First-principles data

With r²SCAN+rVV10, we obtain for a shorted capacitor of tetragonal (P4mm) BaTiO3 (001) between VN(001) electrodes (16 cation planes thick, ending in TiO2 below and BaO above, rock-salt VN strained to fit the film, abrupt single-domain model, polarized toward the top interface, at the interface that the polarization points away from) (remark: not checked against measurements) an areal density of O(film)–V(electrode) contacts of 12.7 per nm², a min. contact length (film O to electrode V) of 2.00 Å, an average O(film)–V(electrode) bond length of 2.00 Å, an areal density of Ti(film)–N(electrode) contacts of 6.4 per nm², a min. contact length (film Ti to electrode N) of 2.12 Å and an average Ti(film)–N(electrode) bond length of 2.12 Å.